1T-HfS2, two-dimensional crystal, number of layers: 2 / r²SCAN+rVV10 / CBM depth below vacuum: 5.19 eV
CdZn4SSe4(1 0 0) in #44, film 4.1 angstroms in thickness / PBE+D3 / CBM depth below vacuum: 3.29 eV